Simulation summary

At the HSE06 ΔSCF on r2SCAN geometries level, Si_Ga in CuAu-type In0.5Ga0.5As (In and Ga in alternate (001) planes (the real alloy is mostly random), charge +1, atom: As with 1 Si at 2.40 Å, 1 Ga at 2.53 Å and 2 In at 2.66 Å, 2.4 Å from the defect) (remark: such values missed their lab check; one k-point can split like atoms by about 0.3 eV) shows a core-level As 3d binding-energy shift (relative to the perfect crystal) of 0.54 eV.
At the DD-r2SCAN level, Cl on O's site next to interstitial H in Cu2O (space group Pn-3m) (in its lowest form at each charge) (remark: not checked against measurements) shows a transition level above valence band (0/-1) of 1.49 eV, a pressure coefficient of the transition level's height above the valence band (0/-1) of -63 meV/GPa and a pressure coefficient of the transition level's depth below the conduction band (0/-1) of 84 meV/GPa.
At the r2SCAN-D4//ωB97X-D3(BJ) level, the gas-phase reaction e + Sb(SiH3) → SiH3⁺ + Sb + 2e (remark: not checked against measurements) shows a thermochemical threshold energy at 0 K of 10.50 eV.
According to transition-state theory on r2SCAN+rVV10, tetrakis(tert-butoxo)hafnium adsorbed on a full inhibitor layer of acetylacetone (enol) (bound by Hacac + OH* → C5H7O2* + H2O; 3.3 per nm²), less one molecule per cell, on a-HfO2 slab with 6.7 surface OH per nm² (1.19 nm² periodic slab model) (remark: not checked against measurements; crowded by its periodic images; one patch of a glass that a learned potential made; with estimated vibrations) has a Arrhenius activation energy of molecular desorption (250 °C) of 0.81 eV, a log10 of the prefactor of molecular desorption in s⁻¹ (250 °C) of 20.8, a log10 of the rate constant of molecular desorption in s⁻¹ (150 °C) of 11.2 and a log10 of the rate constant of molecular desorption in s⁻¹ (250 °C) of 13.0.
According to RPBE, the Σ3 [1-10](111) symmetric tilt grain boundary in IrAl of CsCl type, doped with F on an interstitial site (areal solute density 1/0.62 nm⁻²) (remark: not checked against measurements; the fracture surfaces are metastable) has a Rice-Wang change in the work of separation per solute atom (negative if embrittling) (solute at its most stable site on either fracture surface) of -3.13 eV.
According to HSE, the v_Si–F_C complex in 4H-silicon carbide (4H polytype, charge -2, spin 1/2, on the hexagonal site of Si and the quasi-cubic site of C, about C1 symmetry, nucleus: Si with 4 C at 1.83 to 1.92 Å, 1.83 Å from the atom with the most spin) (remark: the isotropic part lacks core polarization) has a principal ²⁹Si hyperfine value (smallest in size) of 30.1 MHz, a principal ²⁹Si hyperfine value (middle in size) of 31.0 MHz and a principal ²⁹Si hyperfine value (largest in size) of 33.3 MHz.
At the r²SCAN level, an In atom (with a share of the trapped electrons; neighbours O at 2.15, 2.16, 2.16, 2.33 and 2.37 Å; nearest metal Zn at 2.76 Å; 2.1 Å from the defect) at an O vacancy (charge 0; the missing O was bonded to 2 In and 2 Zn; nearest metals Zn at 1.7 Å, In at 1.8 Å, In at 2.1 Å, Zn at 2.9 Å and Zn at 3.5 Å) in amorphous InZnO_x (In/Zn = 1/2) (remark: a learned potential made the glass; it may ionize in a larger cell) shows a gain of s electrons in the atom's sphere (relative to the same atom without the defect) of 0.06.
At the rev-vdW-DF2//r2SCAN+rVV10 level, the reaction O-H* + Ru(acac)3 → O-Ru(acac)2* + Hacac (Ru(acac)3 = tris(acetylacetonato)ruthenium) on β-Si3N4(0001) with 6.0 OH and 6.0 NH per nm² (1.50 nm² cell) (remark: r2SCAN+rVV10 missed its lab check on barriers; a lower, reacted state exists; the saddle covers only part of the step; the slab has a lower form) shows an activation barrier (from the adsorbed state) of 1.10 eV.
According to HSE06-D3//r2SCAN+rVV10, Zr(NEtMe)4 adsorbed on Si(111), with one H on each top Si atom (molecular adsorption, coverage 0.65 nm⁻²) (remark: not checked against measurements) has an adsorption energy (negative if bound) of -0.85 eV.
At the r2SCAN+rVV10 on r2SCAN geometries level, an additional sodium atom in the amorphous Y2O3 matrix (midgap Fermi level) (remark: not checked against measurements; a learned potential made the glass) shows a most stable charge state of 1 e.
According to PBEsol on r2SCAN geometries, Ag on W's site in W2C (space group P-31m) (remark: not checked against measurements) has a solution energy (against bulk Ag and bulk W) of 2.51 eV.
According to r²SCAN, a Ga atom (bonded to 4 O; 3.48 Å from the defect) at interstitial H (charge +1; as a hydroxyl; nearest metals Zn at 2.3 Å, Zn at 2.4 Å, Zn at 2.5 Å, Zn at 2.8 Å and Zn at 3.2 Å) in amorphous GaZnO_x (Ga/Zn = 1/1) (remark: not checked against measurements; a learned potential made the glass; without the cell's charged background, about 0.2 eV higher per unit of positive charge; with the core hole its sign may differ) has an initial-state Ga 1s binding-energy shift (relative to its element's mean in the defect-free film) of 0.34 eV and an initial-state Ga 1s binding-energy shift (relative to the same atom without the defect) of 0.05 eV.
According to r2SCAN+rVV10, the reaction Al* + F* + SiH4(g) → AlH* + SiH3F(g) at a top Al atom (originally bonded to 5 F) on (01-12) surface of α-AlF3 at its pentacoordinate site (in-plane supercell area: 1.92 nm2) (remark: not checked against measurements; a state may be metastable) has a reaction energy of the ligand's uptake of 1.23 eV.
At the r2SCAN+rVV10 level, a single indium adatom on the (111) surface of TiN with a full monolayer of oxygen where the next nitrogen layer would be (unreacted with the surface) (remark: this method missed its lab check; an idealized termination) shows a binding energy against the free atom (positive if bound) of 2.77 eV.
At the ωB97M(2)//PBE0-D3(BJ) level, the gas-phase reaction AsMe2(OSiMe3) → AsMe2 + OSiMe3 (remark: not checked against measurements) shows a bond dissociation enthalpy at 298 K of 374.0 kJ/mol.
At the RPBE//rev-vdW-DF2 level, the reaction Rh(CH2CHCH2)3(g) + 51/2 H2O2(g) → Rh(s) + 9 CO2(g) + 33 H2O(g) (remark: this method missed its lab check, putting depositions too far uphill) shows an electronic reaction energy of -82.37 eV, a reaction free energy with each gas at 1 bar (200 °C) of -92.80 eV, a reaction free energy with each gas at 1 bar (300 °C) of -94.88 eV and a reaction free energy with each gas at 1 bar (400 °C) of -96.89 eV.
According to LAK + Landauer transport, the fcc Ir Σ11 (113)[1-10] symmetric tilt GB with Mg at the boundary (substituted for Ir, areal solute concentration 2.72 atoms/nm²) (remark: the same calculation in r2SCAN missed its lab check on pure metals' clean boundaries; may not be converged) has a specific resistance added to the clean boundary's of 0.34 fΩ m², a specific resistance of 0.638 fΩ m², a mean electron reflection probability of 56.1 % and a Landauer conductance per area of 0.8794 ×10¹⁵ S/m².
At the r²SCAN level, Rh on Ga's site in CuAu-ordered GaAlAs2 (space group P-4m2) (an ordered alloy) (remark: this charge state isn't settled) shows a Bader charge of the Rh atom (defect charge 0) of -0.02 e and a Bader charge of the Rh atom (defect charge -1) of 0.00 e.
According to rev-vdW-DF2, Cu(111): BHOC(CH3)(CHC(CH3)(O))* -> BOC(CH3)(CHC(CH3)(O))* + H* has a B-H distance in the transition state (breaking bond) of 1.82 Å, a magnitude of the transition state's imaginary frequency (rigid slab) of 599 cm-1, a net Bader charge on the adsorbate in the transition state of -0.24 e and a zero-point correction to the forward barrier of -0.09 eV.
At the CCSD(T)//ωB97M-V level, the gas-phase reaction WCl6 + SiH4 → WHCl5 + SiH3Cl (remark: not checked against measurements) shows an activation enthalpy at 298 K (one step, from separated reactants) of 89.3 kJ/mol.
At the PBE0-D3(BJ)//ωB97X-D3(BJ) level, the gas-phase ion-pair formation e⁻ + PMe2(NHMe) → PMe2⁻ + NHMe⁺ (rearranged) + e⁻ (remark: not checked against measurements) shows a thermochemical threshold energy at 0 K of 8.68 eV.
At the optB88-vdW//rev-vdW-DF2 level, the reaction MoO(EtCp)* → MoO* + (EtCp)* on Mo(110) (remark: this method puts whole depositions too far uphill) shows a reaction energy (each species adsorbed separately) of 0.47 eV.
At the ωB97M-V/C-PCM//B3LYP-D4 level, the wet-etch step in which aqueous F⁻ breaks the Ge-H bond of the germanium model cluster Ge(GeH3)2F-H (associative attack at 1 molar etchant, with 3 more water molecules included explicitly) (remark: this method missed its lab check; ωB97M-V's barriers for Ge and SiGe are far above those from measured etch rates) shows a Gibbs energy barrier at 25 °C (largest rise from the reactants or any minimum reached first) of 156.5 kJ/mol and a log10 of the Eyring rate per bond in s⁻¹ (25 °C, 1 mol/L of etchant) of -14.6.
According to HSE, v_Si in alpha-quartz silicon dioxide (charge -3, spin 1/2, about C1 symmetry, nucleus: Si with 4 O at 1.61 to 1.64 Å, 1.61 Å from the atom with the most spin) (remark: HSE06, which gave the structure, may spread the hole too far; the isotropic part lacks core polarization) has an isotropic ²⁹Si hyperfine coupling a of 37.6 MHz and an axial ²⁹Si hyperfine coupling b (A∥ = a + 2b) of -1.80 MHz.